First-principles data

α-cristobalite SiO₂(101) surface with 4.9 single silanol groups per nm², band of the Si-O stretch of OH bonded to Si (mixed with the motion of the slab's own bonds; 3 modes per cell) at the reacting site after the step O-HfCl3* + HCOOH → O-HfCl2(O2CH)* + HCl (earlier: HfCl4 binds at O-H and loses Cl as HCl), 1.6 nm² cell by PBEsol (remark: another conformer than in r2SCAN+rVV10; the product may have lower forms) => avg. bond length (stretching bonds) 1.628 Å
dimerized Si(100)-(2×1) slab with one Si–NH₂ and one Si–H bond per dimer (all Si–NH₂ on the same side of the row), band of the Hf-N stretch of N bonded to two C and Hf (mixed with the rock of CH3 bonded to C; rock of CH3 bonded to N; the higher in wavenumber of 2 such; 2 modes per cell) at the reacting site after the step N-H* + Hf(NEtMe)4 → N-Hf(NEtMe)3* + HNEtMe, 1.2 nm² cell by PBEsol (remark: the product may have lower forms) => avg. bond length (stretching bonds) 2.063 Å